Simulation summary

We ran r2SCAN meta-GGA on Ca2MgNi9 (space group #166) and found that its Ni 3d PDOS per atom integrated over occupied states is 8.9 and its occupied Ni 3d band center relative to the Fermi level is -1.86 eV.
When Au4GeBi (space group #216) is calculated with r2SCAN meta-GGA, the Au 5d PDOS per atom integrated over occupied states is 9.7, the occupied Au 5d band center relative to the Fermi level is -4.21 eV, the Ge 4s PDOS per atom integrated over occupied states is 1.9, the occupied Ge 4s band center relative to the Fermi level is -7.58 eV, the Ge 4p PDOS per atom integrated over occupied states is 2.4 and the occupied Ge 4p band center relative to the Fermi level is -2.99 eV.
We ran r2SCAN meta-GGA on Fe3Pd4Cu2 (space group #12) and found that its Fe 3d PDOS per atom integrated over occupied states is 6.5, its occupied Fe 3d band center relative to the Fermi level is -3.49 eV, its Pd 4d PDOS per atom integrated over occupied states is 9.4, its occupied Pd 4d band center relative to the Fermi level is -3.36 eV, its Cu 3d PDOS per atom integrated over occupied states is 9.8 and its occupied Cu 3d band center relative to the Fermi level is -2.92 eV.
We ran r2SCAN+rVV10 on Nb5Te8 (space group #12) and found that its Nb 4d PDOS per atom integrated over occupied states is 4.3, its occupied Nb 4d band center relative to the Fermi level is -2.28 eV, its Te 5s PDOS per atom integrated over occupied states is 1.7, its occupied Te 5s band center relative to the Fermi level is -11.46 eV, its Te 5p PDOS per atom integrated over occupied states is 4.2 and its occupied Te 5p band center relative to the Fermi level is -3.15 eV.
When Ba6ZnIn5 (space group #65) is calculated with r2SCAN meta-GGA, the Ba 5p PDOS per atom integrated over occupied states is 6.0, the occupied Ba 5p band center relative to the Fermi level is -14.07 eV, the Zn 3d PDOS per atom integrated over occupied states is 10, the occupied Zn 3d band center relative to the Fermi level is -7.29 eV, the In 5s PDOS per atom integrated over occupied states is 1.7 and the occupied In 5s band center relative to the Fermi level is -4.99 eV.
We ran r2SCAN+rVV10 on CaZrSe3 (space group Pnma) and found that its Zr 4d PDOS per atom integrated over occupied states is 2.6, its Se 4p PDOS per atom integrated over occupied states is 4.9 and its mean energy of the filled selenium 4p states measured from the valence band edge is -2.54 eV.
When V4Mn2Ga3C3 (space group #15) is calculated with r2SCAN meta-GGA, the V 3d PDOS per atom integrated over occupied states is 3.9, the occupied V 3d band center relative to the Fermi level is -2.76 eV, the Mn 3d PDOS per atom integrated over occupied states is 5.6, the occupied Mn 3d band center relative to the Fermi level is -2.99 eV, the Ga 4s PDOS per atom integrated over occupied states is 1.2 and the occupied Ga 4s band center relative to the Fermi level is -6.75 eV.
When C16H12N2O (space group #1) is calculated with r2SCAN+rVV10, the N 2p PDOS per atom integrated over occupied states is 3.5 and the mean energy of the filled nitrogen 2p states measured from the valence band edge is -3.18 eV.